DFT results

Formula  Symmetry  Case  Theory  Result
Co2Ge8Ni3Pd3  Pm, #6  -0.8% isotropic strain within the (100) plane  GGA-PBEsol  calculated energy gap 0.00 eV
Ni2PdSi3  P4mm, #99  uniaxial strain ε = -2% along [100]  DFT-LDA  calculated energy gap 0.00 eV
GaIn5Sb6  Pm, #6  uniaxial strain ε = +2.4% along [010]  PET-OMAD-S (machine-learned potential)  volume per atom 33.9 Å3/atom
ordered Mg0.5Zn0.5Se  R3m, #160  -  GGA-PBEsol  volume per atom 24.2 Å3/atom